crystal, symmetry, method, remark, result
Pd3Bi2S2, C2/m, HSE06 + spin-orbit coupling, -, undoped carriers of each sign (300 K) 1.4e+21 per cm³; undoped carriers of each sign (600 K) 1.4e+21 per cm³; undoped carriers of each sign (900 K) 1.5e+21 per cm³
Bi3O5, P-1, r2SCAN + spin-orbit coupling, "The undoped crystal's own electrons and holes change the coefficient by 10 μV/K or more up to 10¹⁸ per cm³ at 900 K, and the second set's often at heavier doping and lower temperature too. Those values hang on the gap, and on giving electrons and holes the same relaxation time. r2SCAN usually makes a gap too narrow. HSE06 gives these bands a gap of 2.10 eV", undoped carriers of each sign (900 K) 8.1e+16 per cm³
thallium(III) selenide, #15, HSE06 + spin-orbit coupling, -, undoped carriers of each sign (600 K) 5.7e+15 per cm³; undoped carriers of each sign (900 K) 2.9e+17 per cm³
SnP4, #14, r2SCAN + spin-orbit coupling, "The undoped crystal's own electrons and holes change the coefficient by 10 μV/K or more up to 10²⁰ per cm³ at 300 K, up to 10²⁰ at 600 K and up to 10²¹ at 900 K, and the second set's often at heavier doping and lower temperature too. Those values, of which some even have their sign reversed, hang on the overlap, and on giving electrons and holes the same relaxation time. r2SCAN can close a real gap. HSE06 gives these bands no gap", undoped carriers of each sign (300 K) 2.9e+20 per cm³; undoped carriers of each sign (600 K) 3.8e+20 per cm³; undoped carriers of each sign (900 K) 5e+20 per cm³
GaCd2AgS4, #121, r2SCAN + spin-orbit coupling, -, undoped carriers of each sign (900 K) 8.4e+15 per cm³
PtGe2Te2Se2, C2/m, HSE06 + spin-orbit coupling, -, undoped carriers of each sign (300 K) 3.2e+15 per cm³; undoped carriers of each sign (600 K) 6.2e+17 per cm³; undoped carriers of each sign (900 K) 6e+18 per cm³
YCuHfS4, Imma, HSE06 + spin-orbit coupling, -, undoped carriers of each sign (600 K) 1.9e+15 per cm³; undoped carriers of each sign (900 K) 1e+17 per cm³
BiSr3As, #59, r2SCAN + spin-orbit coupling, "The undoped crystal's own electrons and holes change the coefficient by 10 μV/K or more up to 10¹⁹ per cm³ at 900 K, and the second set's often at heavier doping and lower temperature too. Those values hang on the gap, and on giving electrons and holes the same relaxation time. r2SCAN usually makes a gap too narrow. HSE06 gives these bands a gap of 0.89 eV", undoped carriers of each sign (600 K) 2.2e+16 per cm³; undoped carriers of each sign (900 K) 8.4e+17 per cm³
CuBiO2, #12, r2SCAN + spin-orbit coupling, "The undoped crystal's own electrons and holes change the coefficient by 10 μV/K or more up to 10¹⁹ per cm³ at 900 K, and the second set's often at heavier doping and lower temperature too. Those values, of which some even have their sign reversed, hang on the gap, and on giving electrons and holes the same relaxation time. r2SCAN usually makes a gap too narrow. HSE06 gives these bands a gap of 1.86 eV", undoped carriers of each sign (600 K) 1.5e+16 per cm³; undoped carriers of each sign (900 K) 6.4e+17 per cm³
Zn2YbSb2, #164, r2SCAN + spin-orbit coupling, "The undoped crystal's own electrons and holes change the coefficient by 10 μV/K or more up to 10²¹ per cm³ at 300 K, up to 10²¹ at 600 K and up to 10²¹ at 900 K, and the second set's often at heavier doping and lower temperature too. Those values, of which some even have their sign reversed, hang on the overlap, and on giving electrons and holes the same relaxation time. r2SCAN can close a real gap", undoped carriers of each sign (300 K) 7e+20 per cm³; undoped carriers of each sign (600 K) 1.1e+21 per cm³; undoped carriers of each sign (900 K) 1.6e+21 per cm³
Hg2MgS3, #44, HSE06 + spin-orbit coupling, -, undoped carriers of each sign (900 K) 2.6e+15 per cm³
SrYCuTe3, Cmcm, HSE06 + spin-orbit coupling, -, undoped carriers of each sign (600 K) 2.3e+15 per cm³; undoped carriers of each sign (900 K) 1.1e+17 per cm³
Ag6SiO8S, #141, HSE06 + spin-orbit coupling, -, undoped carriers of each sign (600 K) 1e+16 per cm³; undoped carriers of each sign (900 K) 3.7e+17 per cm³
HfPtGe, Pnma, r2SCAN + spin-orbit coupling, "The undoped crystal's own electrons and holes change the coefficient by 10 μV/K or more up to 10²⁰ per cm³ at 300 K, up to 10²¹ at 600 K and up to 10²¹ at 900 K, and the second set's often at heavier doping and lower temperature too. Those values, of which some even have their sign reversed, hang on the overlap, and on giving electrons and holes the same relaxation time. HSE06 gives these bands no gap", undoped carriers of each sign (300 K) 6.7e+19 per cm³; undoped carriers of each sign (600 K) 1.3e+20 per cm³; undoped carriers of each sign (900 K) 2.6e+20 per cm³
copper indium diselenide, #115, r2SCAN + spin-orbit coupling, "The undoped crystal's own electrons and holes change the coefficient by 10 μV/K or more up to 10¹⁹ per cm³ at 300 K, up to 10²⁰ at 600 K and up to 10²⁰ at 900 K, and the second set's often at heavier doping and lower temperature too. Those values, of which some even have their sign reversed, hang on the gap, and on giving electrons and holes the same relaxation time. r2SCAN usually makes a gap too narrow", undoped carriers of each sign (300 K) 8.8e+17 per cm³; undoped carriers of each sign (600 K) 4.6e+18 per cm³; undoped carriers of each sign (900 K) 1.3e+19 per cm³
HfLa2N2S2, #139, HSE06 + spin-orbit coupling, -, undoped carriers of each sign (900 K) 2.3e+15 per cm³